First-principles data

Q: What does GGA-PBE give for ScGaAl₂N₄ [Pm, no. 6] (remark: doubtful)?
A: The direction-averaged hole mass mh (harmonic mean) is 1.528 m₀.

Q: What does PET-OMAD-S (machine-learned potential) give for cesium hexaiodostannate(IV) double perovskite (-1% strain applied along the [001] axis)?
A: The strain energy is 0.152 meV/atom and the uniaxial normal stress (compression negative) is -0.112 GPa.

Task: estimate the GGA-PBE result for Nb₃VO₈ [P2/m, no. 10] ((001) in-plane biaxial strain of -4.5%, no out-of-plane cell relaxation).
Answer: net magnetic moment μ 0.18 μ_B/atom

Q: What does HSE06@PBE give for SiGeO₄ [P2₁, no. 4]?
A: The calculated smallest direct gap is 6.228 eV.